First-principles data

[HSE06 on r2SCAN geometries] SiC [P63mc], C on Si's site at the C core of the basal 30° Shockley partial, 4H polytype, Burgers vector 1/3⟨1-100⟩, line along ⟨11-20⟩, glide plane (0001), core structure: glide set, with its core atoms paired along the line, one defect per 12.3 Å of line (remark: the same calculation in r2SCAN missed its lab check in Si): binding energy to the dislocation (positive = attractive) at a Fermi level 0.46 eV above the VBM = 0.64 eV, binding energy to the dislocation (positive = attractive) at a Fermi level 2.39 eV above the VBM = 0.64 eV
[r²SCAN] silicon (Si) [#227], substitutional Zr on the Si site at the 90° Shockley partial dislocation, Burgers vector 1/6⟨112⟩, line along ⟨110⟩, glide plane (111), core structure: glide set, with the double-period reconstruction, one defect per 15.4 Å of line (remark: this method missed its lab check): dislocation binding energy of the defect with charge 0, positive if attractive = 1.49 eV
[dielectric-dependent r2SCAN hybrid on r2SCAN geometries] gallium arsenide (GaAs) [#216], interstitial Cu at the full screw dislocation core, Burgers vector 1/2⟨110⟩, line along ⟨110⟩, core structure: glide set, reconstructed with a double period, one defect per 16.0 Å of line (remark: the same calculation in r2SCAN missed its lab check in Si; the core shifts or is rebuilt, so it depends on the defects' spacing): dislocation binding energy of the defect with charge +1, positive if attractive = 1.00 eV